Computed values

When Fe<sub>Rh</sub> in V<sub>6</sub>RhPt (Pm-3, No. 200) (1 of 4 replaced) is calculated with HSE03, the density of states within about 0.4 eV of the Fermi level is 0.746 states/eV per atom.

We ran r2SCAN+D3(BJ)+SOC on neutral V<sub>Sn</sub> in Pt<sub>6</sub>PdSn (P4/mmm, No. 123) (32-atom simulation cell) and found that its density of states within about 0.4 eV of the Fermi level is 0.985 states/eV per atom.

When LaNi<sub>6</sub>Si<sub>4</sub> (P-6m2, No. 187) is calculated with r2SCAN, the density of states within about 0.4 eV of the Fermi level is 0.547 states/eV per atom.

We ran LDA on AuAg12Sn3 (Amm2) and found that its density of states within about 0.4 eV of the Fermi level is 0.286 states/eV per atom.

We ran LDA on HfV<sub>2</sub>SnS<sub>8</sub> (Pm, No. 6) and found that its density of states within about 0.4 eV of the Fermi level is 0.543 states/eV per atom, its spin polarisation near the Fermi level is 30.56 % and its largest spin moment on one atom is 0.778 μB.

When Sn substituting for Si in CaZnSi (P63/mmc) (25% Sn) is calculated with r2SCAN+SOC, the density of states within about 0.4 eV of the Fermi level is 0.265 states/eV per atom.

When ScSbSeTe2 (C2/m) is calculated with r2SCAN-L, the density of states within about 0.4 eV of the Fermi level is 0.198 states/eV per atom.

We ran vdW-DF-cx on neutral Co<sub>Li</sub> in LiCo<sub>2</sub>O<sub>4</sub> spinel (28-atom simulation cell) and found that its density of states within about 0.4 eV of the Fermi level is 0.869 states/eV per atom, its spin polarisation near the Fermi level is -15.08 %, its net spin moment of the cell is 4.086 μB and its largest spin moment on one atom is 2.392 μB.

When Ir<sub>8</sub>Ni<sub>3</sub> (C2/m, No. 12) is calculated with r2SCAN, the density of states within about 0.4 eV of the Fermi level is 1.151 states/eV per atom.

We ran SG4 on Hf<sub>Ta</sub> in γ′-TaCo<sub>3</sub> (1 of 8 replaced) and found that its density of states within about 0.4 eV of the Fermi level is 1.129 states/eV per atom.

We ran HSE12 on Ag<sub>2</sub>Cu<sub>3</sub> (P4<sub>2</sub>/m, No. 84) and found that its density of states within about 0.4 eV of the Fermi level is 0.216 states/eV per atom.

We ran PBEsol+U on HfZrO (P3m1) and found that its density of states within about 0.4 eV of the Fermi level is 0.315 states/eV per atom.

When Sn substituting for W in WGe2 (I4/mmm) (1 in 9) is calculated with HSE06, the density of states within about 0.4 eV of the Fermi level is 0.242 states/eV per atom.

When neutral V<sub>Ge</sub> in Co<sub>2</sub>AlGe (P4/mmm, No. 123) (32-atom simulation cell) is calculated with PBEsol, the density of states within about 0.4 eV of the Fermi level is 0.523 states/eV per atom.

When Lu<sub>Sc</sub> (next to 2 Cu and 10 Si) in Sc<sub>2</sub>CuSi<sub>3</sub> (Fmmm, No. 69) (1 of 12 replaced) is calculated with HSE06, the density of states within about 0.4 eV of the Fermi level is 0.256 states/eV per atom.

When Zn<sub>Au</sub> (next to 4 Au, 6 Pd and 2 Sc) in Sc<sub>2</sub>Pd<sub>5</sub>Au<sub>5</sub> (C2/m, No. 12) (1 of 15 replaced) is calculated with HSE06, the density of states within about 0.4 eV of the Fermi level is 0.250 states/eV per atom.

We ran r2SCAN on Cu<sub>Ir</sub> (next to 6 Ir and 6 Ta) in Ta<sub>4</sub>Ir<sub>5</sub> (I4/mmm, No. 139) (1 of 15 replaced) and found that its density of states within about 0.4 eV of the Fermi level is 0.629 states/eV per atom.

We ran PBEsol on neutral V<sub>Ti</sub> (next to 1 C and 5 N) in Ti<sub>2</sub>NbCN<sub>2</sub> (I4mm, No. 107) (54-atom simulation cell) and found that its density of states within about 0.4 eV of the Fermi level is 0.328 states/eV per atom.

When neutral V<sub>Hf</sub> in ordered Hf<sub>0.5</sub>Zr<sub>0.5</sub>Fe<sub>2</sub> (F-43m, No. 216) (24-atom simulation cell) is calculated with r2SCAN-L, the density of states within about 0.4 eV of the Fermi level is 0.775 states/eV per atom, the spin polarisation near the Fermi level is -14.88 %, the net spin moment of the cell is 26.17 μB and the largest spin moment on one atom is 2.226 μB.

We ran v2-sregTM on Y8CSe3S4 (R-3m) and found that its density of states within about 0.4 eV of the Fermi level is 0.349 states/eV per atom.

We ran HISS on Ba<sub>3</sub>Sr<sub>3</sub>Ca (P6<sub>3</sub>/m, No. 176) and found that its density of states within about 0.4 eV of the Fermi level is 1.233 states/eV per atom.

We ran rMS-RPBEl on a neutral Au vacancy (next to 1 Au, 4 Ca, 3 In and 3 Pd) in Ca2PdAu3In2 (P3m1) (32-atom cell) and found that its density of states within about 0.4 eV of the Fermi level is 0.439 states/eV per atom.

We ran HSE06 on Zr6C3O2 (C2/m) and found that its density of states within about 0.4 eV of the Fermi level is 0.246 states/eV per atom.

When YSc2Zn (P4/mmm) is calculated with r2SCAN+SOC, the density of states within about 0.4 eV of the Fermi level is 1.159 states/eV per atom.